crystal; symmetry; case; theory; remark; result
the aqueous cleavage of the Si-Ge bond of SiF3-GeH3 (a cluster model of SiGe) by HF; -; 3 further explicit waters, etchant at 1 mol/L, associative path; ωB97M-V/C-PCM//B3LYP-D4; this method missed its lab check; Gibbs free energy of the product complex relative to the separated reactants at 25 °C -80.4 kJ mol⁻¹
MoN; Pnma; interstitial O, most stable site, O takes a site of N and pushes that atom out, O next to 6 Mo and 4 N, host N displaced off the lattice sites, O taken from O2 gas; PBEsol on rescaled r²SCAN geometries; "not checked against measurements; the defect's cell may have distorted, which slightly raises its energy; the lowest interstitial has a host atom off its site, which may take a high barrier to reach; in the undisturbed crystal it would dissolve less, bind to vacancies much more strongly and perhaps move faster"; "solution energy without ZPE correction 1.25 eV; dissolution energy with r2SCAN zero-point correction 1.27 eV"
(110)-oriented germanium in which every top surface atom carries one F atom; -; "etch step (*Ge)GeF3 + H2O(g) → *GeH + GeF3(OH)(g) (H2O breaking the last Ge-Ge back bond; once the site has reacted with 2 F2), computational cell spanning 1.36 nm² in the surface plane"; r²SCAN+rVV10; its k-points omit Γ, so the gap may be too wide; computed band gap of the thin slab before the reaction step, including surface states 1.99 eV
HZO (HfZrO4); #2; point defect Er_{Zr}, atomically ordered alloy; HSE06; this charge state isn't settled; "distance between Er and its nearest neighbor O in the +3 charge state 2.15 Å; off-center distance of the Er dopant, charge state +3 0.21 Å"
diffusion of the pair of substitutional Cu and a vacancy on Al sites along the coincidence interface of Al3Sc(111) with O-terminated α-quartz SiO2(0001); -; matched at 3:4 surface cells, rotated by 30°, SiO2 strained by 1.7% and 1.7%; PBEsol; "the same calculation in r2SCAN missed its lab check; an idealized interface; a lower structure may exist"; "migration energy barrier in the [10-1] direction 1.63 eV; migration energy barrier in the [-12-1] direction 1.63 eV; lowest activation energy for migration along the boundary minus that in the bulk 0.47 eV; migration barrier in the easiest direction minus the bulk's, plus the segregation energy -1.52 eV"
MoSi2 thermal ALD using MoI4 as the first precursor and SiH4 as the second, on the Mo/Si-terminated tetragonal MoSi2(110) substrate; -; doses: 10 Pa for 2 s then 100 Pa for 10 s, with 5 s purges; a mean-field microkinetic model on rev-vdW-DF2 (worse than guessing on published processes); "this model missed its lab check; growth from the precursor alone may be false; no growth of MoSi2; that may be false, as this functional puts deposition too far uphill"; "net GPC (Mo, 100 °C) 0.00 atoms/nm²; net GPC (Si, 100 °C) 0.00 atoms/nm²; net GPC (Mo, 200 °C) 0.00 atoms/nm²; net GPC (Si, 200 °C) 0.00 atoms/nm²; net GPC (Mo, 300 °C) 0.00 atoms/nm²; net GPC (Si, 300 °C) 0.0067 atoms/nm²"
bare Rh(111) surface; -; "surface Rh atom (bonded to 9 Rh, and to Cl of the adsorbate; level with the adsorbate-free surface's top heavy atom; one of 6 alike) beside reacted MoOCl4 (split into Cl2MoO (on Rh) and 2 × Cl (on Rh)), coverage 1.01 × 10¹⁴ cm⁻²"; PBEsol ΔSCF on r²SCAN+rVV10 geometries; "its lab check passed, but had no case like this; other products may be lower"; "binding energy of the Rh 3d5/2 photoemission line (zero at the Fermi level, calibrated using one measured line) 306.93 eV; EB(Rh 3d5/2) − EB(substrate Rh 3d5/2) -0.29 eV"
periclase (magnesium oxide); -; N_{O}-Ti_{Mg} associate, charge +2, spin 1/2, about C2v symmetry, nucleus: Mg with 5 O at 2.03 to 2.17 Å and 1 N at 2.18 Å, 2.18 Å from the atom with the most spin, mean of 4 alike; HSE06; the isotropic part lacks core polarization; "²⁵Mg HFC principal component Aii (smallest in magnitude) -1.03 MHz; ²⁵Mg A-tensor eigenvalue ranked second by absolute value 1.58 MHz; principal value of A(²⁵Mg) with the greatest magnitude 1.59 MHz"